Compound & Symmetry & System & Theory & Remark & Conduction band minimum below the vacuum level [eV] & measured \\
\hline
perovskite BaZrS3 & Pnma & (100) surface, 7.1 Å film & DFT-PBEsol & - & 4.48 & - \\
Ba2TiO4 & I4/mmm & (001) surface, 13.5 Å film & DFT-PBE & - & 1.39 & - \\
trigonal HSi$_3$ & P$\bar{3}$m1, #164 & ultrathin sheet, 2-layer-thick film & rev-vdW-DF2 & - & 3.94 & - \\
stishovite (O$_2$Si) & P4$_2$/mnm, #136 & (110) facet, film thickness 12.0 Å & DFT-PBE & - & 4.03 & O2Si (phase not stated): electron affinity 0.9 eV \\
AlAs & - & (110) thin film, thickness of about 14 Å, with substitution of the outermost As by P & PBE+D3(BJ) & - & 4.50 & - \\
rhombohedral ordered Cd$_{0.4}$Zn$_{0.6}$S$_{0.6}$Te$_{0.4}$ & R3m, #160 & (11$\bar{2}$0) facet, film thickness 8.2 Å & PBE+D3 & - & 3.75 & - \\
matlockite (ClFPb) & P4/nmm, #129 & (100) facet, film thickness 6.1 Å & DFT-HSE06 & - & 2.52 & - \\
hexagonal BN & P$\bar{6}$m2, #187 & ultrathin sheet, 3-layer-thick film & PBE0@PBE & - & 0.52 & BN (cubic, F-43m): electron affinity -0.3 eV \\
SnSSe & P3m1 & sheet, 2 layers & HSE06@PBE & - & 5.30 & - \\
rhombohedral AsSbSnZn & R3m, #160 & (11$\bar{2}$0) facet, film thickness 10.6 Å & DFT-r2SCAN & - & 4.52 & - \\
O$_2$Zr & - & (100) thin film, thickness of about 7 Å, with substitution of the outermost O by Se & HSE06@PBE & doubtful: the step to a band edge, which was taken from another method's bands, may not hold here & 4.58 & - \\
trigonal AlAsGaN & P3m1, #156 & (11$\bar{2}$0) facet, film thickness 7.1 Å & RPBE & - & 4.27 & - \\